Calculated properties

An Er_Y center in Y3ScO6 [R-3, no. 148] (in the growth that favours it most) was studied in r2SCAN with HSE06 band edges (remark: further charges may be stable), where its formation energy with Fermi level in mid gap equals 0.09 eV.
Within r2SCAN+rVV10 with HSE06 band edges, F on Se's site in Ag2SnSe2S [Cmc21] (in the growth that favours it most) is found to have a formation energy with Fermi level in mid gap of 0.99 eV.
Within r2SCAN+rVV10 with HSE06 band edges, an Al_Sn center in chalcopyrite-type zinc tin antimonide (in the growth that favours it most) is found to have a formation energy with Fermi level in mid gap of -0.08 eV.
Within r2SCAN with HSE06 band edges, a V_O center in weberite calcium pyroantimonate (site 8h at 0 0.09 0.27, in the growth that favours it most) (remark: further charges may be stable) is found to have a formation energy with Fermi level in mid gap of 0.42 eV.
An Al_Zn center in Mg2CdZnSe4 [I-42m, no. 121] (in the growth that favours it most) was studied in r2SCAN+rVV10 with HSE06 band edges, where its formation energy with Fermi level in mid gap equals -0.48 eV.
A V_O center in La4Zr3O12 [P1, no. 1] (site 1a at 0.66 0.49 0.18, in the growth that favours it most) was studied in r2SCAN with HSE06 band edges, where its formation energy with Fermi level in mid gap equals -2.36 eV.
Within r2SCAN with HSE06 band edges, an Al_Ga center in zinc-blende gallium arsenide [F-43m, no. 216] (in the growth that favours it most) is found to have a formation energy with Fermi level in mid gap of 0.03 eV.
Interstitial C in WO3 [P21/c] (in the growth that favours it most) was studied in r2SCAN with HSE06 band edges (remark: further charges may be stable), where its formation energy with Fermi level in mid gap equals -2.67 eV.